O6 Pb2 Pr1 Sb1 (No. 148)
functional: DFT-HSE06
remark: 4f levels left out
calculated VBM–CBM gap: 3.98 eV

Ga2 Sb1 Te3(103) slab (No. 71)
functional: RPBE
vacuum work function: 4.46 eV

β-PtO2, interstitial silver atom
functional: DFT-r2SCAN
remark: may include the filling of a band
single-atom silver binding energy in the host: -5.45 eV

B4 Rh6 Sr1 (No. 191)
functional: DFT-r2SCAN
total magnetic moment per atom: 0.00 μB/atom